Simulation summary

When tetragonal MoNi6Zn (P4/mmm, tetragonal) is calculated with r2SCAN meta-GGA, the Zn NQCC (absolute value) is 2.10 MHz and the highest Zn NQR frequency is 0.630 MHz.
When NiSbS (Pmn21) is calculated with r2SCAN meta-GGA, the average atomic basin volume of nickel from Bader analysis is 12.0 Å^3, the average atomic basin volume of antimony from Bader analysis is 21.9 Å^3 and the average atomic basin volume of sulfur from Bader analysis is 20.4 Å^3.
When hexagonal CaAl2O4 (monocalcium aluminate) (P63, hexagonal) is calculated with r2SCAN meta-GGA, the incompressibility is 85 GPa.
We ran GW (G0W0@r2SCAN) on orthorhombic YScO3 (yttrium scandate) (Ibca, orthorhombic) and found that its computed Eg (direct) is 6.26 eV, its spectral weight of the quasiparticle peak at the VBM is 0.77, its quasi-particle pole strength at the conduction band bottom is 0.82, its computed band-gap energy (incl. SOC) is 6.23 eV and its computed smallest same-k valence-to-conduction gap with SOC is 6.26 eV. In experiments on YScO3 (phase not stated), the band gap is 5.8 eV (film, co-sputtered on Ge).